| Formula | Symmetry | Case | Functional | Result | expt. |
|---|---|---|---|---|---|
| ordered Cd0.5Zn0.5S0.5Se0.5 | P3m1 | (0001) plane strained biaxially by -2.4% | PBE | min. optical phonon freq. at Γ (imag. as negative) 45.76 cm^-1 | - |
| InBi | Fm-3m | - | PBEsol | calculated density 9.002 g/cm3; mean nearest-neighbour (NN) spacing 3.102 Å; unit cell dimension a 6.205 Å; avg. NN distance at the Bi site (6 neighbors) 3.102 Å | - |
| zinc-blende aluminum arsenide | - | uniaxially strained by +1.5% along [111] | GW (G₀W₀@PBE) | theoretical smallest direct gap 2.805 eV | unstrained AlAs (zincblende, F-43m): smallest direct gap = 3.03 eV (300 K, excitonic gap, high impurity content, photoluminescence) |
| CuIn2Bi2 | I4mm | - | PBE | density of states within about 0.2 eV of the Fermi energy 0.506 states/eV per atom | - |